Crystal  Space group  Theory  Result
Ni2PtPd  P4/mmm, tetragonal  HSE06  elastic constant C13 151.7 GPa; elastic constant C33 223.9 GPa; elastic constant C44 128.3 GPa; largest spin moment on one atom 1.290 μB; Poisson's ratio (Hill average) 0.361; longitudinal speed of sound in a polycrystal 4.369 km/s
ZrSnS2Se2  P-3m1, trigonal  r²SCAN+rVV10  volume 24 Å³ per atom